Al on Si's site next to interstitial Li in alpha-quartz SiO2 (space group P3221) (charge 0, C2 symmetry) was studied in PBEsol at r2SCAN's lattice, where its ⟨d(Al–O)⟩ over 4 O neighbors of the defect Al equals 1.744 Å.